Calculated properties

HSE06-D3(BJ)//r2SCAN+rVV10 with a CCSD(T) cluster correction gives the reaction (O)2ZrCl2* + H2O → (O)2ZrCl(OH)* + HCl (co-reactant's ligand exchange; following O-H* + ZrCl4 → O-ZrCl3* + HCl and then O-H* + O-ZrCl3* → (O)2ZrCl2* + HCl; the grafted Zr is bonded to two O and one OH of the surface) on a-SiO2 slab with a surface OH concentration of 4.1 per nm² (lateral cell size 1.45 nm²) (remark: r2SCAN+rVV10 missed its lab check on barriers; one patch of a glass that a learned potential made) an activation barrier (from the adsorbed state) of 1.07 eV, a transition-state energy (relative to the separated reactants) of 0.04 eV, a reverse barrier (from the adsorbed products) of 0.05 eV and an overall barrier (largest rise from any state to a later one, desorption included) of 1.46 eV.